DFT results

At the r²SCAN+rVV10 level, Ba6 Cd7 Ge30 K2 Sn9 (space group R3) shows a mean atomic volume of 26 A^3/atom.